Calculated properties

stillwellite-type PrGeBO5 (No. 144) by r2SCAN (remark: signs depend on the cell's orientation) → piezoelectric strain constant d11 2.1 pC/N, piezoelectric strain constant d14 2.1 pC/N, piezoelectric strain constant d15 -0.3 pC/N, piezoelectric strain constant d22 0.2 pC/N, piezoelectric strain constant d31 0.6 pC/N, piezoelectric strain constant d33 -0.6 pC/N
Sb2O5C (No. 8) by r2SCAN+rVV10 and r2SCAN (remark: signs depend on the cell's orientation) → piezoelectric strain constant d11 -4.6 pC/N, piezoelectric strain constant d12 3.1 pC/N, piezoelectric strain constant d13 -12.9 pC/N, piezoelectric strain constant d15 41.6 pC/N, piezoelectric strain constant d24 51.8 pC/N, piezoelectric strain constant d26 4.3 pC/N
Ga4As3P (No. 215) by r2SCAN (remark: signs depend on the cell's orientation) → piezoelectric strain constant d14 3.5 pC/N
MnGeS3O12 (No. 161) by r2SCAN+U and HSE06 (remark: signs depend on the cell's orientation) → piezoelectric strain constant d15 -3.9 pC/N, piezoelectric strain constant d22 2.7 pC/N, piezoelectric strain constant d31 -2.1 pC/N, piezoelectric strain constant d33 3.0 pC/N
Cu2Sr2TeSF2 (No. 99) by r2SCAN (remark: signs depend on the cell's orientation) → piezoelectric strain constant d15 2.1 pC/N, piezoelectric strain constant d31 -0.1 pC/N, piezoelectric strain constant d33 1.5 pC/N
Mg4P6ON12 (I-43m) by r2SCAN (remark: signs depend on the cell's orientation) → piezoelectric strain constant d14 2.0 pC/N
AgNO3 (silver nitrate) (No. 161) by r2SCAN (remark: signs depend on the cell's orientation) → piezoelectric strain constant d15 35.5 pC/N, piezoelectric strain constant d22 -1.4 pC/N, piezoelectric strain constant d31 1.0 pC/N, piezoelectric strain constant d33 -24.7 pC/N
BeGeAsP (Cc) by r2SCAN (remark: signs depend on the cell's orientation) → piezoelectric strain constant d11 -0.2 pC/N, piezoelectric strain constant d12 -0.2 pC/N, piezoelectric strain constant d13 -0.2 pC/N, piezoelectric strain constant d15 1.9 pC/N, piezoelectric strain constant d24 -1.8 pC/N, piezoelectric strain constant d26 0.3 pC/N
CuYSeS (No. 156) by r2SCAN (remark: signs depend on the cell's orientation) → piezoelectric strain constant d15 -7.1 pC/N, piezoelectric strain constant d22 2.0 pC/N, piezoelectric strain constant d31 -0.5 pC/N, piezoelectric strain constant d33 0.2 pC/N
SnAu2S3 (No. 36) by r2SCAN+rVV10 and r2SCAN (remark: signs depend on the cell's orientation) → piezoelectric strain constant d15 -4.4 pC/N, piezoelectric strain constant d24 -3.3 pC/N, piezoelectric strain constant d31 -0.3 pC/N, piezoelectric strain constant d32 -8.2 pC/N, piezoelectric strain constant d33 9.9 pC/N
BaV3B4O12 (No. 1) by PBEsol+U (remark: signs depend on the cell's orientation) → piezoelectric strain constant d21 0.1 pC/N, piezoelectric strain constant d22 2.3 pC/N, piezoelectric strain constant d23 -3.1 pC/N, piezoelectric strain constant d24 -3.1 pC/N, piezoelectric strain constant d25 1.6 pC/N, piezoelectric strain constant d26 3.8 pC/N
La3MgAlS7 (P63) by r2SCAN (remark: signs depend on the cell's orientation) → piezoelectric strain constant d14 -0.9 pC/N, piezoelectric strain constant d15 2.4 pC/N, piezoelectric strain constant d31 15.3 pC/N, piezoelectric strain constant d33 -46.9 pC/N
CuY3SiS7 (No. 173) by r2SCAN (remark: signs depend on the cell's orientation) → piezoelectric strain constant d14 -1.9 pC/N, piezoelectric strain constant d15 -6.9 pC/N, piezoelectric strain constant d31 -11.8 pC/N, piezoelectric strain constant d33 30.7 pC/N
MgHg4S5 (I-4m2) by r2SCAN+rVV10 and r2SCAN (remark: signs depend on the cell's orientation) → piezoelectric strain constant d15 -30.9 pC/N, piezoelectric strain constant d31 -13.0 pC/N
MoFeLaCaO6 (No. 7) by r2SCAN+U and HSE06 (remark: signs depend on the cell's orientation) → piezoelectric strain constant d11 2.4 pC/N, piezoelectric strain constant d12 -2.4 pC/N, piezoelectric strain constant d13 -0.4 pC/N, piezoelectric strain constant d15 -2.0 pC/N, piezoelectric strain constant d24 0.8 pC/N, piezoelectric strain constant d26 -0.8 pC/N
Al7BN8 (No. 8) by r2SCAN (remark: signs depend on the cell's orientation) → piezoelectric strain constant d11 -4.2 pC/N, piezoelectric strain constant d12 1.5 pC/N, piezoelectric strain constant d13 1.8 pC/N, piezoelectric strain constant d15 0.2 pC/N, piezoelectric strain constant d24 2.8 pC/N, piezoelectric strain constant d26 0.2 pC/N
B2AsP (No. 115) by r2SCAN (remark: signs depend on the cell's orientation) → piezoelectric strain constant d15 -0.9 pC/N, piezoelectric strain constant d31 -0.5 pC/N
stannite GaZn2CuSe4 by r2SCAN (remark: signs depend on the cell's orientation) → piezoelectric strain constant d14 0.0 pC/N, piezoelectric strain constant d36 -0.3 pC/N
ScRuSbO6 (P42nm) by r2SCAN and HSE06 (remark: signs depend on the cell's orientation) → piezoelectric strain constant d15 2.0 pC/N, piezoelectric strain constant d31 1.5 pC/N, piezoelectric strain constant d33 -1.7 pC/N
Ga5CuS8 (No. 5) by r2SCAN (remark: signs depend on the cell's orientation) → piezoelectric strain constant d34 -1.5 pC/N, piezoelectric strain constant d36 0.6 pC/N
LuCrO4 (I4122) by r2SCAN+U and HSE06 (remark: signs depend on the cell's orientation) → piezoelectric strain constant d14 -2.3 pC/N
Zr4O5N2 (No. 108) by r2SCAN (remark: signs depend on the cell's orientation) → piezoelectric strain constant d15 2.3 pC/N, piezoelectric strain constant d31 0.2 pC/N, piezoelectric strain constant d33 -0.1 pC/N
low-temperature argyrodite Li6AsS5I by r2SCAN (remark: signs depend on the cell's orientation) → piezoelectric strain constant d11 -3.7 pC/N, piezoelectric strain constant d12 6.4 pC/N, piezoelectric strain constant d13 -1.6 pC/N, piezoelectric strain constant d15 -9.9 pC/N, piezoelectric strain constant d24 -8.4 pC/N, piezoelectric strain constant d26 13.1 pC/N
Cd5SeS4 (No. 160) by r2SCAN+rVV10 and r2SCAN (remark: signs depend on the cell's orientation) → piezoelectric strain constant d15 -7.6 pC/N, piezoelectric strain constant d22 -5.3 pC/N, piezoelectric strain constant d31 -3.8 pC/N, piezoelectric strain constant d33 7.6 pC/N